DFT results

Compound & Space group & Theory & Heat of formation [eV atom⁻¹] \\
\hline
Li11Ba2Cd6 & R-3m & r²SCAN & -0.18 \\
FeI3 & C2/m & r2SCAN+rVV10 & -0.27 \\
Bi1 Cr1 O3 Sr3 & P6$_{3}$/m & r²SCAN & -2.31 \\
B4 Lu1 V1 & Cmmm & r²SCAN & -0.80 \\